formula  system  theory  remark  activation barrier (from the adsorbed state) [eV]  transition-state energy (relative to the separated reactants) [eV]
Cl-terminated monoclinic HfO2(-111) (2.3 terminal and 6.9 bridging Cl nm⁻²)  reaction Cl* + aniline → NHPh* + HCl, lateral cell area: 1.31 nm²  rev-vdW-DF2//r2SCAN+rVV10  r2SCAN+rVV10 missed its lab check on barriers; a lower path may exist; includes the strain of a crowded layer; the saddle may be that of another motion  1.50  0.91